When layered hexagonal BeO doped with 8.33 cat% Zn, held flat (zero pressure, one Be44Zn4O48 SQS) is calculated with r²SCAN+rVV10, the mean Bader charge of Be is 1.76 e, the mean Bader charge of Zn is 1.31 e and the mean Bader charge of O is -1.72 e. We ran r²SCAN+rVV10 on B3-type BeO with Mg at 16.7% cation-site occupancy (zero pressure, one Be40Mg8O48 SQS) and found that its mean Bader charge of Be is 1.76 e, its mean Bader charge of Mg is 1.72 e and its mean Bader charge of O is -1.75 e.